Computed values

| Compound | Space group | Theory | D_calc [g/cm³] | Signed distance to the hull of all other phases (positive above) [meV atom⁻¹] |
|---|---|---|---|---|
| KZn4P3 | R-3m | r2SCAN | 4.11 | -7 |